Computed values

Calculations on electron-impact ion-pair formation from gas-phase Ag(PH$_{3}$) giving PH$_{3}$⁺ + Ag⁻ with ωB97M-V//ωB97X-D3(BJ) (remark: not checked against measurements) yield a thermochemical threshold E$_{th}$(0 K) of 8.92 eV.